First-principles data

Crystal & Space group & System & Method & Result \\
\hline
Mg5S2Te3 & #119 & +3.6% shear deformation between [110] and [001] & HSE06 & computed lowest direct bandgap 3.080 eV \\
AlAs2B4Sb3 & #44 & - & PBEsol & cell volume per atom 17.6 Å^3/atom \\